| crystal | space group | functional | volume per atom [Å^3/atom] |
|---|---|---|---|
| HfMgPd₂ | Fm3̄m | PBEsol | 16.7 |